DFT results

* CdZn3S2Se2 (space group Pm): r²SCAN electron effective mass 0.15 electron masses
* rhombohedral LiLaS2 (space group #160): vdW-DF-C09 electron effective mass 0.82 electron masses
* monoclinic Cs2Rb2Li2BiSb (space group #6): r²SCAN electron effective mass 0.19 electron masses
* Cd4HgTe5 (space group R3m): TASK electron effective mass 0.09 electron masses
* orthorhombic Mg3Se2Te (space group #44): PBEsol electron effective mass 0.18 electron masses
* orthorhombic PbCd4Te4Se (space group #44): r²SCAN electron effective mass 0.36 electron masses
* trigonal Mg2Al2Se3Te2 (space group #164): TASK electron effective mass 0.34 electron masses
* rhombohedral LiIrO2 (space group #166): HSE06 electron effective mass 0.95 electron masses
* tetragonal AgGa4AlTe8 (space group #111): r2SCAN+SOC (remark: doubtful) electron effective mass 0.26 electron masses
* monoclinic K2NaAu3C6 (space group #12): PBEsol electron effective mass 0.36 electron masses
* monoclinic Na2ThBrCl5 (space group #8): HSE06+D3(BJ) electron effective mass 1.49 electron masses
* rhombohedral RbTaN2 (space group #166): LDA electron effective mass 0.43 electron masses
* rhombohedral Ba3Ca3BiSb2H3 (space group #155): PBEsol electron effective mass 0.29 electron masses
* Fr2Na6Te3Se (space group Fmm2): MN15-L electron effective mass 0.25 electron masses
* LiZnAsO4 (space group I-4): PBEsol electron effective mass 0.46 electron masses
* trigonal RbAgTiF6 (space group #149): PBEsol (remark: doubtful) electron effective mass 4.68 electron masses
* tetragonal Cu2CdSiSe4 (space group #121): LDA electron effective mass 0.05 electron masses
* rhombohedral CdYAsSe (space group #160): r2SCAN+rVV10 electron effective mass 0.19 electron masses
* rhombohedral Mg2Zn3S2Se3 (space group #160): SOGGA electron effective mass 0.15 electron masses
* trigonal InGaAlP3 (space group #156): MS2 (remark: doubtful) electron effective mass 0.16 electron masses
* rhombohedral Ca4N2ClI (space group #166): PBEsol electron effective mass 0.55 electron masses
* tetragonal LiInS2 (lithium thioindate) (space group #115): HSEsol electron effective mass 0.24 electron masses
* cubic K2ScO6Cl (space group #225): PBEsol electron effective mass 0.68 electron masses
* NaLaSSe (space group R3m): EV93 electron effective mass 0.85 electron masses
* trigonal CsInRuH6 (space group #149): r²SCAN electron effective mass 1.19 electron masses
* cubic LiYAuGa (space group #216): r²SCAN electron effective mass 0.58 electron masses
* orthorhombic PbCdSe2 (space group #26): GLLB-SC electron effective mass 0.51 electron masses
* GaAlNSb (space group Cc): mBJ electron effective mass 0.13 electron masses
* monoclinic AlGa3GeO8 (space group #8): PBEsol electron effective mass 0.29 electron masses
* Y2Tl2Te3S (space group Cm): LDA electron effective mass 0.74 electron masses
* orthorhombic Lu3GaInN5 (space group #44): PBEsol electron effective mass 0.12 electron masses
* cubic Fr2LuInI6 (space group #225): r²SCAN electron effective mass 0.36 electron masses